Crystal, System, Functional, Remark, Coverage-induced change in adsorption energy from the clean surface (positive if weaker) [eV]
Ru(dmbd)(CO)3 adsorbed on Ru(0001) precovered with 10.1 H per nm², "1.59 nm² cell, dmbd: 2,3-dimethylbutadiene", r²SCAN+rVV10//rev-vdW-DF2, the same calculation in rev-vdW-DF2 missed its lab check on clean surfaces; a ligand is bound by another atom than usual; an adsorbed state may be short-lived; the search may have missed a lower arrangement of the layer, 0.75
Ni(CH2CHCH2)Cp adsorbed on Al/Ni-terminated NiAl(110) precovered with 0.6 Ni(Cp) per nm², 1.64 nm² cell, r²SCAN+rVV10//rev-vdW-DF2, the same calculation in rev-vdW-DF2 missed its lab check on clean surfaces; the clean surface's cell may differ in width, -0.11
Al(Me-amd)(CH3) adsorbed on Al-terminated θ-CuAl2(001) precovered with 8.2 N per nm², "1.46 nm² cell, Me-amd: N,N'-dimethylacetamidinate", optB88-vdW//rev-vdW-DF2, the same calculation in rev-vdW-DF2 missed its lab check on clean surfaces; the surface itself rearranges; the search may have missed a lower arrangement of the layer; may include a further rebuilding of the surface; it binds differently on the clean surface, -0.85
CH2 adsorbed on CH-precovered Ir(111) with 7.8 CH per nm², slab area 1.03 × 10⁻¹⁴ cm² per cell, RPBE//rev-vdW-DF2, the same calculation in rev-vdW-DF2 missed its lab check on clean surfaces; an adsorbed state may be short-lived, 0.37